First-principles data

With DFT-r2SCAN, we obtain for an isolated [2-1-10] nanowire with a diameter of 1.58 nm, made of hexagonal molybdenum monophosphide (P-6m2) (44 atoms per repeat, as Mo22P22) (remark: not checked against measurements; magnetic here, unlike the bulk, perhaps spuriously) a per-atom excess energy E_exc vs. bulk (0 K) of 0.566 eV per atom and a (E − E_bulk)/A at 0 K (A the nominal surface area) of 2.49 J/m².
Calculations on an isolated [100] nanowire with a diameter of 0.47 nm, made of orthorhombic titanium disilicide (Fddd) (with a the shortest axis and c the longest, 6 atoms per repeat, as Ti2Si4) with RPBE on rescaled r2SCAN geometries (remark: not checked against measurements; partly reconstructed from the ideal cut) yield a per-atom excess energy E_exc vs. bulk (0 K) of 1.157 eV per atom and a (E − E_bulk)/A at 0 K (A the nominal surface area) of 1.54 J/m².
With RPBE on rescaled r2SCAN geometries, we obtain for a freestanding 1.81 nm thick membrane with (111) surface orientation, made of cubic ruthenium monoaluminide (Pm-3m) (21 atomic layers, both faces Al-terminated) (remark: not checked against measurements) an excess energy with respect to bulk at 0 K with metallic aluminum as the reference for surplus atoms of 0.159 eV per atom and a surface energy per nominal area at 0 K (excess atoms referenced to Al metal) of 1.69 J/m².
With DFT-r2SCAN, we obtain for a freestanding 2.38 nm thick membrane with (111) surface orientation, made of cubic gold (Fm-3m) (10 atomic layers) (remark: not checked against measurements) a per-atom excess energy E_exc vs. bulk (0 K) of 0.080 eV per atom and a (E − E_bulk)/A at 0 K (A the nominal surface area) of 0.87 J/m².
With r2SCAN on rescaled PBEsol geometries, we obtain for an isolated [111] nanowire with a diameter of 1.06 nm, made of cubic cobalt monoaluminide (Pm-3m) (38 atoms per repeat, as Al19Co19) (remark: not checked against measurements) a per-atom excess energy E_exc vs. bulk (0 K) of 0.699 eV per atom and a (E − E_bulk)/A at 0 K (A the nominal surface area) of 2.63 J/m².
With RPBE on rescaled r2SCAN geometries, we obtain for a free-standing 3.04 nm thick (100) film of Rh (Fm-3m) (16 atomic layers) (remark: not checked against measurements) a per-atom excess energy E_exc vs. bulk (0 K) of 0.122 eV per atom and a (E − E_bulk)/A at 0 K (A the nominal surface area) of 2.10 J/m².
With DFT-r2SCAN, we obtain for a freestanding 1.72 nm thick membrane with (110) surface orientation, made of cubic Pt-Al compound PtAl (P2_13) (30 atomic layers, both faces Al-terminated and cut 0.65 Å above the next Al/Pt layer) (remark: not checked against measurements) a per-atom excess energy E_exc vs. bulk (0 K) of 0.203 eV per atom and a (E − E_bulk)/A at 0 K (A the nominal surface area) of 1.93 J/m².
With RPBE on rescaled r2SCAN geometries, we obtain for a freestanding 1.71 nm thick membrane with (110) surface orientation, made of cubic nickel disilicide (Fm-3m) (9 atomic layers) (remark: not checked against measurements) a per-atom excess energy E_exc vs. bulk (0 K) of 0.094 eV per atom and a (E − E_bulk)/A at 0 K (A the nominal surface area) of 0.96 J/m².